Q: What does PET-OMAD-S (machine-learned potential) give for the (010) surface of Ta2WMoSi8 (Cmm2) (8.0 Å film)?
A: The surface energy per unit area is 2.2 J/m².

Q: What does PET-MAD-S 1.6 (machine-learned potential) give for a chalcopyrite As2BeSn(110) slab (4.0 Å film)?
A: The surface energy per unit area is 0.7 J/m².